Y4Hf3N8 in P4132
functional: hybrid DFT (HSE06)
ΔH<sub>f</sub>: -1.76 eV per atom